Calculated properties

1. CaAt2 [P-3m1, no. 164], biaxially strained by +3% in the (0001) plane: HSE06+D3 CBM effective mass 0.22 m0
2. BaIn2SnO6 [R-3, no. 148], constrained to the SrIn2SnO6 lattice: r2SCAN+rVV10 CBM effective mass 0.34 m0
3. K2CaCd2Te4 [C2/m, no. 12]: r2SCAN CBM effective mass 0.25 m0
4. KAsHf2O6 [Amm2, no. 38]: r2SCAN CBM effective mass 1.25 m0
5. CaSb2O4 [I4/mmm, no. 139]: LDA CBM effective mass 0.32 m0
6. ordered Mg0.25Cd0.25Zn0.5S [I-42m, no. 121]: r2SCAN CBM effective mass 0.21 m0
7. C16H6Cl2N4 [P21/c, no. 14], at p = 4 GPa: LDA CBM effective mass 1.38 m0
8. YVIr2Sb2 [Pmn21]: r2SCAN CBM effective mass 1.22 m0
9. RbAu3S2 [C2/m]: r2SCAN CBM effective mass 0.37 m0
10. Pb2Hg2ZnSe5 [I-4m2]: PBEsol (remark: doubtful) CBM effective mass 0.27 m0
11. RbScS2 [P63/mmc, no. 194], constrained to the CsScS2 lattice: r2SCAN CBM effective mass 0.76 m0
12. CsRbPdSi2 [P3m1, no. 156]: HSE12 CBM effective mass 0.38 m0